First-principles data

r2SCAN meta-GGA run on non-crystalline In–Ga–Zn oxide with [In]:[Ga]:[Zn] = 2:1:3, O atom (bonded to 2 In and 1 Ga; 3.78 Å from the defect) at interstitial H (charge +1; as a hydroxyl; nearest metals In at 2.5 Å, Zn at 2.6 Å, In at 2.6 Å, Zn at 2.7 Å and Zn at 2.8 Å) (remark: not checked against measurements; a learned potential made the glass; without the cell's charged background, about 0.2 eV higher per unit of positive charge; with the core hole its sign may differ) finished: initial-state O 1s binding-energy shift (relative to its element's mean in the defect-free film) = -0.11 eV, initial-state O 1s binding-energy shift (relative to the same atom without the defect) = 0.10 eV
PBEsol on HSE06 geometries run on 3C-SiC, B_Si–Al_Si, 3C polytype, charge -1, spin 1/2, about Cs symmetry, nucleus: C with 3 Si at 1.85 to 1.86 Å and 1 Al at 1.96 Å, 3.28 Å from the atom with the most spin, mean of 2 alike finished: isotropic ¹³C hyperfine coupling a = 3.40 MHz, axial ¹³C hyperfine coupling b (A∥ = a + 2b) = 3.59 MHz, net spin on the atom (in its Voronoi cell) = 0.032 electrons
ωB97M-V/C-PCM//B3LYP-D4 with no outer waters run on the aqueous half-reaction [MoO3Cl2(H2O)]²⁻ + H⁺ + e⁻ ⇌ [MoOCl2(OH)3]²⁻ (remark: the same calculation in ωB97M-V/SMD missed its lab check) finished: standard reduction potential vs SHE = 0.20 V
r²SCAN+rVV10 run on Ge(100)-(2×1), with one F on each dimer atom, etch step (*Ge)2GeF2 + Cl(g) → (*Ge)GeClF2 + *Ge• (Cl• breaking the Ge-Ge back bond; once the site has reacted with 1 F2), 1.28 nm² cell (remark: this method missed its lab check on barriers; no saddle was found; semilocal DFT tends to lower or remove radicals' barriers) finished: activation barrier (from the start of the path) = 0.00 eV